r²SCAN predicts that RaCu2O2 in I41/amd has a magnetic moment of 0.00 μ_B/atom.